| Crystal | Case | Theory | Remark | ¹³⁹La isotropic hyperfine coupling constant [MHz] | Lanthanum-139 axial hyperfine parameter b (with A∥ = a + 2b) [MHz] |
|---|---|---|---|---|---|
| hexagonal La2O3 | missing La atom (v_La), charge 0, spin 1/2, about C1 symmetry, nucleus: La with 7 O at 2.28 to 2.79 Å, 2.63 Å from the atom with the most spin | r2SCAN on HSE06 geometries | a lower, rearranged state exists; the state is in doubt; the isotropic part lacks core polarization | -10.8 | 0.56 |